gaseous Ga(O2CH), name: (formato)gallium by ωB97X-D3(BJ) => Ga-O distance (center to ligand) 2.155 Å, O-Ga-O angle 61 degrees
B-for-Si substitution at the (011) twin boundary of C54-TiSi2, 0.88 solute atoms per nm², with a the shortest axis and c the longest by PBEsol + Landauer transport (remark: the same calculation in r2SCAN missed its lab check on pure metals' clean boundaries; may not be converged) => specific resistance added to the clean boundary's -0.018 fΩ m², specific resistance 0.766 fΩ m², mean electron reflection probability 31.9 %, Landauer conductance per area 0.4162 ×10¹⁵ S/m²